Simulation summary

* ScAlN2 (scandium aluminum nitride) (P3m1, No. 156), (0001) in-plane biaxial strain of +2.4%: GGA-PBEsol aggregate shear-wave velocity VS 3.396 km s⁻¹, elastic Debye temperature θD 492.3 K
* ZnCdSe2 (zinc cadmium selenide) (Cm, No. 8): PET-OMAD-S (machine-learned potential) aggregate shear-wave velocity VS 1.888 km s⁻¹, elastic Debye temperature θD 215.5 K
* Ba3MgS4 (Pm-3m): GGA-PBEsol aggregate shear-wave velocity VS 2.600 km s⁻¹, elastic Debye temperature θD 280.0 K
* CdHg3S4 (P-43m): GGA-PBEsol aggregate shear-wave velocity VS 1.532 km s⁻¹, elastic Debye temperature θD 175.2 K
* TiMoN2 (titanium molybdenum nitride) (Imm2, No. 44), (001) in-plane biaxial strain of -2.4%: GGA-PBEsol aggregate shear-wave velocity VS 6.010 km s⁻¹, elastic Debye temperature θD 943.1 K
* intermetallic LiCu3 (Pm-3m, No. 221): PET-OMAD-S (machine-learned potential) aggregate shear-wave velocity VS 2.403 km s⁻¹, elastic Debye temperature θD 356.2 K
* Ca2STe (P4/mmm, No. 123): PET-OMAD-S (machine-learned potential) aggregate shear-wave velocity VS 2.878 km s⁻¹, elastic Debye temperature θD 316.5 K
* wurtzite boron phosphide, uniaxial [0001] strain of +1%: GGA-PBEsol aggregate shear-wave velocity VS 7.375 km s⁻¹, elastic Debye temperature θD 1062 K [observed: unstrained BP (F-43m): Debye temperature = 982 K]
* intermetallic Co2RhAl3 (P-3m1, No. 164): GGA-PBEsol aggregate shear-wave velocity VS 4.046 km s⁻¹, elastic Debye temperature θD 585.8 K
* NaAgCl2 (P4/mmm): PET-OMAD-S (machine-learned potential) aggregate shear-wave velocity VS 1.837 km s⁻¹, elastic Debye temperature θD 223.6 K
* Rb6TeSe2 (Immm): PET-OMAD-S (machine-learned potential) aggregate shear-wave velocity VS 1.351 km s⁻¹, elastic Debye temperature θD 127.0 K
* Na4MgZn3As4 (sodium magnesium zinc arsenide) (I-42m, No. 121): PET-OMAD-S (machine-learned potential) aggregate shear-wave velocity VS 2.300 km s⁻¹, elastic Debye temperature θD 277.3 K